{"formula": "InAs (F-43m) with Si on 6.25% of the As sites (1.1×10²¹ cm⁻³)", "case": "periodic array of neutral dopants, at the undoped r2SCAN+rVV10 lattice, no spin-orbit coupling", "xc": "DFT-r2SCAN", "remark": "not checked against measurements", "p/NA": 1}
{"formula": "Nb-doped 2H-MoS2 (P63/mmc, 12.5% of Mo sites substituted, 2.3×10²¹ cm⁻³)", "case": "bulk layered host at its undoped r2SCAN+rVV10 lattice constants, regularly spaced neutral dopants, without spin-orbit effects", "xc": "TASK on r2SCAN+rVV10 geometries", "remark": "not checked against measurements", "p/NA": 1}
{"formula": "bulk Ge (Fd-3m) containing In_Ge defects at a site fraction of 1.56% (6.8×10²⁰ cm⁻³)", "case": "periodically doped with neutral impurities, r2SCAN cell parameters from before doping, excluding SOC, CB edge read at the L point", "xc": "TASK on r2SCAN geometries", "remark": "not checked against measurements", "p/NA": 1}
{"formula": "P-4m2 phase of Si3Ge in which aluminum substitutes for 4.17% of the silicon atoms (1.5×10²¹ dopants per cm³)", "case": "ordered alloy, periodic array of neutral dopants, site beside 2 Si and 2 Ge, at the undoped r2SCAN lattice, site symmetry mm2, no spin-orbit coupling", "xc": "HSE06 on r2SCAN geometries", "remark": "not checked against measurements; another form is close in energy, and other methods may prefer it", "p/NA": 1}